Simulation summary

W3Mo2 [Fmmm], (010) surface, 6.7 Å film by RPBE → work function φ 4.41 eV
TaPbSe2 [P-6m2], (11-20) surface plane, 8.5 Å slab by AM05 → work function φ 3.99 eV